Simulation summary

With BEEF-vdW, we obtain for TaNbAsP (space group Cm) a highest zone-centre vibration of the computed cell of 384.8 cm⁻¹ and an energy of mixing from Nb2AsP and Ta2AsP in the Cm structure of 0.619 meV/atom.
With SevenNet-l3i5 (machine-learned potential), we obtain for MgCdSn₂Sb₄ (space group I4̄) a bulk modulus of 38 GPa.
Calculations on MgNi2Al (space group P4/mmm) with AM05 (remark: without LO-TO splitting) yield a highest zone-center phonon of 330 cm-1.
With PET-OMAD-S (machine-learned potential), we obtain for ordered InP₀.₈Sb₀.₂ (space group I4̄m2) (remark: without LO-TO splitting) a highest zone-center phonon of 314 cm-1.
With RS-DDH, we obtain for ordered MgS₀.₅Se₀.₅ (space group R3̄m) (-0.5% biaxial strain in the (0001) plane) a calculated smallest direct gap of 3.914 eV.
With PET-OMat-S (machine-learned potential), we obtain for PbCdSnS₃ (space group P3m1) (remark: without LO-TO splitting) a highest zone-center phonon of 228 cm-1.
With r2SCAN+D3(BJ), we obtain for InSiS₃ (space group P3̄1m) (+0.5% biaxial strain in the (0001) plane) a lowest optical phonon at the zone centre (negative if imaginary) of 57.89 cm⁻¹.
With DFT (LDA), we obtain for BaMgAg₂Al₂ (space group P3̄m1) a density of states within about 0.2 eV of the Fermi level of 0.505 states/eV per atom.
Calculations on MgLaGe2 (space group P4/mmm) (on the lattice of MgLaSn2) with DFT (r2SCAN) yield a lowest optical phonon at the zone centre (negative if imaginary) of -72.06 cm⁻¹.
Calculations on TiV2Mo (space group Fm-3m) with PET-OMat-S (machine-learned potential) yield a bulk modulus of 163 GPa.
With DFT (PBEsol), we obtain for RbHg₂InSe₄ (space group I222) (remark: without LO-TO splitting) a highest zone-center phonon of 238 cm-1.
With SOGGA, we obtain for BaRhAsO₆ (space group P312) a magnetic moment of 0.22 μB/atom.
With DFT (LDA), we obtain for NiAuSn (space group I4/mmm) (-0.75% uniaxial strain along [100]) a density of states within about 0.2 eV of the Fermi level of 0.651 states/eV per atom, an energy relative to the unstrained cell of 0.318 meV/atom and a uniaxial stress, positive in tension of -0.766 GPa.
Calculations on Ni₂CuAg₅ (space group P2/m) with DFT (PBEsol) yield a magnetic moment of 0.05 μB/atom.
With DFT (r2SCAN), we obtain for ScCdNi₄ (space group F4̄3m) (+1% uniaxial strain along [001]) a volume of 13.2 Å³/atom.
Calculations on SrCaPbSnO₆ (space group Pc) with r2SCANh yield a volume of 13.4 Å³/atom.
Calculations on ordered Si₂.₅Ge₁.₅C (space group R3m) (at 4 GPa) with DFT (PBEsol) yield a lowest optical phonon at the zone centre (negative if imaginary) of 54.78 cm⁻¹.
With DFT (r2SCAN), we obtain for MoIr (space group P4/mmm) a density of states within about 0.2 eV of the Fermi level of 0.469 states/eV per atom and a mean Fermi velocity of 7.857 10⁵ m/s.
With r2SCAN+SOC, we obtain for TaNb2Mo2Rh (space group I4mm) (at 8 GPa) a density of states within about 0.4 eV of the Fermi level of 0.626 states/eV per atom.
Calculations on AgPbInS3 (space group Cm) with DFT (r2SCAN) (remark: doubtful) yield an electron effective mass of 0.58 m_e.
Calculations on β-BeO (+2% uniaxial strain along [110]) with hybrid DFT (HSE06) yield a calculated smallest direct gap of 9.075 eV, an energy relative to the unstrained cell of 3.161 meV/atom and a uniaxial stress, positive in tension of 7.165 GPa. When unstrained BeO (P63mc) is measured, the band gap is 10.4 eV.
With DFT (LDA), we obtain for ScTi2Zn6 (space group P6/mmm) (remark: doubtful: it includes the strain energy of another functional's geometry) a formation energy of -0.24 eV/atom.
With r2SCAN+rVV10, we obtain for TaMo₂S₂Se₄ (space group P3m1) a lowest optical phonon at the zone centre (negative if imaginary) of 19.76 cm⁻¹.
With DFT (PBEsol), we obtain for La₄Pd₃O₈ (space group I4/mmm) a volume of 14.3 Å³/atom.